DFT results

DFT (PBEsol) run on Ti4AlGeN2 (No. 187) finished: bulk resistivity at room temperature = 19.6 micro-ohm cm
DD-r²SCANH run on InAlN2 (No. 31), +0.8% uniaxial strain along [010] finished: calculated energy band gap = 2.48 eV; vs expt.: Al0.5In0.5N (alloy, wurtzite, P63mc): optical gap 2.56 eV (film, sputtered on sapphire, degenerate n-type 10^20-10^21 cm-3, Burstein-Moss shifted)